DFT-PBEsol gives CuGaSn (P4/nmm) a ρ_0λ along c of 11.72 10⁻¹⁶ Ω m². DFT-PBEsol predicts that RhCuAl (P3̄m1) has a ρ_0λ along c of 10.90 10⁻¹⁶ Ω m². DFT-r2SCAN predicts that CoPdSi₄ (R3̄m) has a ρ_0λ along c of 25.97 10⁻¹⁶ Ω m². DFT-PBEsol predicts that BaPt3B2 (P6/mmm) (on the lattice of BaRh3B2) has a ρ_0λ along c of 9.673 10⁻¹⁶ Ω m². DFT-r2SCAN predicts that Ti₄NiCu (P4/mmm) has a ρ_0λ along c of 37.17 10⁻¹⁶ Ω m². DFT-PBEsol predicts that Al₂RuGa₃ (R3̄m) has a ρ_0λ along c of 17.66 10⁻¹⁶ Ω m². optB86b-vdW predicts that AlB2-type HfB2 (P6/mmm) has a ρ_0λ along c of 22.57 10⁻¹⁶ Ω m². DFT-r2SCAN gives NaGa4 (I4/mmm) a ρ_0λ along c of 65.97 10⁻¹⁶ Ω m².